{"compound": "Pd₂NiSn₄", "space_group": "R-3m", "method": "DFT-PBEsol", "density of states within about 0.2 eV of the Fermi level [states/eV per atom]": 0.371}
{"compound": "Ru₉Ni", "space_group": "P-6m2", "system": "-2.4% (0001) biaxial strain", "method": "vdW-DF3-opt1", "density of states within about 0.2 eV of the Fermi level [states/eV per atom]": 0.888}
{"compound": "Sc2InS", "space_group": "R-3m", "method": "PBEsol+SOC", "density of states within about 0.2 eV of the Fermi level [states/eV per atom]": 0.519, "mean Fermi velocity [10⁵ m/s]": 3.845}
{"compound": "MnNi₃Co₃Pt", "space_group": "P4mm", "method": "DFT-PBEsol", "density of states within about 0.2 eV of the Fermi level [states/eV per atom]": 0.957, "spin polarisation near the Fermi level [%]": -51.56, "largest spin moment on one atom [μB]": 3.172}